Calculated properties

## B2 CsBr, P = 3 GPa
PBE+D3(BJ) results
hole effective mass (harmonic mean over directions): 0.915 m₀

## Sr2HfTiO6 [P4/mmm]
DFT (PBEsol) results
remark: doubtful
hole effective mass (harmonic mean over directions): 1.293 m₀